compound & symmetry & functional & remark & total magnetic moment per atom [Bohr magnetons per atom] \\
\hline
V$_2$O$_3$F$_2$ & C2/m, monoclinic & r2SCAN+U+rVV10 & the magnetic order is undecided & 0.3 \\